Computed values

When La3Te2S (space group I4/mmm, #139) is calculated with r2SCAN+D3(BJ)-ATM (remark: doubtful: the cell and its end members may not have kept one structure), the E_mix (ref. LaTe and LaS, both Fm-3m) is 62.04 meV atom⁻¹.